compound & symmetry & theory & real part of the dielectric constant at a wavelength of 633 nm & imaginary part of the dielectric function at 633 nm \\
\hline
GePd₂SiSr & P4/nmm & r2SCAN & -12 & 10 \\
HfSb₂Sc & R-3m & r2SCAN & 7.4 & 13 \\
Au₄Ca₃Sn & R-3m & r2SCAN & -11 & 22 \\
Dy5S7 & C2/m & r2SCAN & 4.3 & 1.3 \\